Simulation summary

1. clean C54-TiSi2(001), surface Ti atom (bonded to 7 Si, and to N of the adsorbate; 0.2 Å above the adsorbate-free surface's top heavy atom) beside intact adsorbed SiMe3(NMe2), θ = 0.64 nm⁻²: r2SCAN+rVV10 (remark: the thin slab distorts; the surface is metastable, as it has a lower form; a bond of the surface opens) d_min(Ti–Si) 2.60 Å, distance from Ti to its farthest bonded Si neighbor 2.96 Å, Ti–N(ads) bond length 2.40 Å